Relaxed structures from a DFT study of vanadium (V, which isn't a vacancy) on Si's site in SiC (P63mc); 4H polytype, on the quasi-cubic site of Si

They can include metastable forms, forms that only their symmetry keeps from distorting, and reference structures, such as a clean host or a free molecule. Many lattices were held, and may come from another functional. Learned potentials proposed many of the starting structures, and made any amorphous part.

A supercell with the defect (80 C, 79 Si and 1 V atoms, net moment 1 μB), relaxed in HSE06:
160
Lattice="-6.1558 10.6622 0 7.6948 -2.6655 -10.0772 -12.3116 -5.3311 0" pbc="T T T"
Si -6.156 0 -10.075
Si -0.001 0.002 -10.076
C -6.155 -5.333 -8.189
C -3.079 -5.332 -8.19
C -7.696 -2.673 -8.196
C -4.617 -2.673 -8.196
C -1.54 -2.666 -8.185
C 1.539 -2.665 -8.19
C 4.618 -2.665 -8.187
C -9.24 0.003 -8.197
C -6.155 0 -8.173
C -3.072 0.003 -8.195
C 0.002 0.002 -8.186
C 3.078 -0.001 -8.187
C -10.773 2.665 -8.189
C -7.698 2.667 -8.19
C -4.614 2.669 -8.189
C -1.539 2.667 -8.187
C 1.539 2.666 -8.187
C -6.156 5.332 -8.187
C -3.077 5.334 -8.188
C -0.001 5.332 -8.189
Si -4.618 -6.221 -7.559
Si -6.157 -3.557 -7.561
Si -3.079 -3.558 -7.558
Si 0 -3.553 -7.558
Si -7.713 -0.901 -7.572
Si -4.602 -0.9 -7.573
Si -1.537 -0.888 -7.558
Si 1.539 -0.889 -7.559
Si 4.617 -0.89 -7.558
Si -9.235 1.776 -7.56
Si -6.157 1.791 -7.562
Si -3.078 1.777 -7.56
Si 0 1.778 -7.557
Si 3.076 1.773 -7.557
Si -7.697 4.444 -7.557
Si -4.616 4.446 -7.557
Si -1.541 4.444 -7.558
Si 1.536 4.443 -7.559
Si -3.078 7.11 -7.559
Si -0.001 7.107 -7.558
C -7.696 -6.222 -5.662
C -9.243 -3.571 -5.662
C -6.158 -3.563 -5.664
C -3.073 -3.567 -5.663
C -10.784 -0.889 -5.663
C -7.765 -0.944 -5.702
C -4.552 -0.946 -5.697
C -1.531 -0.888 -5.663
C 1.538 -0.892 -5.663
C -12.314 1.776 -5.662
C -9.237 1.776 -5.663
C -3.079 1.777 -5.664
C -0.001 1.777 -5.662
C -6.16 1.875 -5.675
C -10.774 4.439 -5.662
C -1.543 4.444 -5.663
C -7.702 4.456 -5.662
C -4.61 4.458 -5.661
C -6.156 7.109 -5.663
C -3.077 7.113 -5.663
V -6.151 0.01 -5.092
Si -6.156 -5.336 -5.04
Si -7.704 -2.685 -5.038
Si -4.612 -2.686 -5.037
Si -1.539 -2.666 -5.041
Si -9.243 -0.003 -5.039
Si -3.067 0 -5.038
Si 0.005 0.001 -5.04
Si 3.076 -0.008 -5.039
Si -10.776 2.665 -5.039
Si -7.71 2.684 -5.033
Si -4.603 2.688 -5.034
Si -1.537 2.667 -5.04
Si 1.539 2.664 -5.04
Si -9.237 5.331 -5.036
Si -6.157 5.335 -5.039
Si -3.074 5.34 -5.038
Si -0.005 5.332 -5.039
Si -4.617 7.996 -5.04
Si -1.539 7.998 -5.04
C -10.771 -2.666 -3.15
C 0.002 0 -3.15
C -1.538 2.665 -3.151
C -7.696 7.996 -3.151
C -9.233 -5.334 -3.148
C -7.696 -2.668 -3.149
C -4.617 -2.667 -3.148
C -12.313 0 -3.149
C -9.236 -0.001 -3.15
C -6.153 0.017 -3.101
C -3.075 0 -3.15
C -13.85 2.666 -3.149
C -10.774 2.665 -3.148
C -7.7 2.671 -3.145
C -4.612 2.672 -3.146
C -12.312 5.33 -3.148
C -9.236 5.332 -3.147
C -6.157 5.332 -3.149
C -3.076 5.334 -3.148
C -4.617 7.996 -3.149
Si -10.771 -4.443 -2.521
Si -7.694 -4.444 -2.518
Si -12.31 -1.778 -2.522
Si -9.232 -1.777 -2.52
Si -6.156 -1.774 -2.524
Si -3.078 -1.776 -2.521
Si -13.849 0.891 -2.518
Si -10.774 0.888 -2.52
Si -7.701 0.894 -2.514
Si -4.609 0.895 -2.513
Si -1.535 0.889 -2.521
Si -15.388 3.553 -2.519
Si -12.312 3.554 -2.519
Si -9.236 3.558 -2.517
Si -6.155 3.556 -2.519
Si -3.074 3.558 -2.519
Si -10.773 6.22 -2.517
Si -7.695 6.22 -2.52
Si -4.617 6.22 -2.52
Si -6.156 8.886 -2.522
C -10.771 -4.443 -0.624
C -12.31 -1.779 -0.626
C -9.232 -1.776 -0.623
C -6.155 -1.777 -0.623
C -13.849 0.89 -0.621
C -10.772 0.889 -0.624
C -7.699 0.894 -0.615
C -4.609 0.893 -0.616
C -1.536 0.888 -0.624
C -15.388 3.553 -0.621
C -12.311 3.555 -0.621
C -9.233 3.558 -0.623
C -6.154 3.554 -0.622
C -3.074 3.554 -0.625
C -13.85 6.219 -0.622
C -10.772 6.221 -0.622
C -7.694 6.22 -0.623
C -4.616 6.219 -0.625
C -9.233 8.887 -0.624
C -6.157 8.886 -0.626
Si -10.772 -2.667 -0.003
Si -7.695 -2.666 -0.001
Si -12.311 -0.004 -0.007
Si -9.236 0 0.001
Si -6.156 0.002 -0.006
Si -3.076 0 0
Si 0 -0.001 -0.003
Si -10.77 2.666 -0.005
Si -4.615 2.667 0
Si -1.538 2.664 -0.003
Si -15.391 5.331 -0.003
Si -12.311 5.332 -0.002
Si -9.234 5.332 -0.001
Si -6.156 5.331 -0.002
Si -3.078 5.328 -0.005
Si -10.773 7.998 -0.002
Si -7.696 7.997 -0.003
Si -4.62 7.997 -0.006
